DFT results

1. zinc-blende GaN (F-43m), at 600 K: r2SCAN median mean free path of heat-carrying phonons 110 nm, median group velocity of heat-carrying phonons 3.9 km/s, τ_median of heat-conducting phonons 22 ps
2. trigonal ZnBa₃Sb₂O₉ (No. 164), 300 K: r2SCAN median mean free path of heat-carrying phonons 25 nm, median group velocity of heat-carrying phonons 3.0 km/s, τ_median of heat-conducting phonons 7.6 ps
3. trigonal IrMnBaO₆ (No. 149), 300 K: r2SCAN+U median mean free path of heat-carrying phonons 23 nm, median group velocity of heat-carrying phonons 2.2 km/s, τ_median of heat-conducting phonons 10 ps
4. cubic Cr₄GaNiSe₈ (No. 216), 300 K: r2SCAN median mean free path of heat-carrying phonons 91 nm, median group velocity of heat-carrying phonons 2.4 km/s, τ_median of heat-conducting phonons 33 ps
5. defect chalcopyrite Al₂ZnTe₄, 300 K: r2SCAN+rVV10 median mean free path of heat-carrying phonons 94 nm, median group velocity of heat-carrying phonons 1.9 km/s, τ_median of heat-conducting phonons 45 ps
6. orthorhombic GaInSeS₂ (No. 36), 600 K: r2SCAN+rVV10 median mean free path of heat-carrying phonons 35 nm, median group velocity of heat-carrying phonons 2.1 km/s, τ_median of heat-conducting phonons 15 ps
7. Ca4BiSbO (I4mm), at 300 K: r2SCAN+rVV10 median mean free path of heat-carrying phonons 48 nm, median group velocity of heat-carrying phonons 2.4 km/s, τ_median of heat-conducting phonons 20 ps
8. orthorhombic TiCuLa₂S₅ (No. 36), 600 K: r2SCAN median mean free path of heat-carrying phonons 20 nm, median group velocity of heat-carrying phonons 2.6 km/s, τ_median of heat-conducting phonons 7.2 ps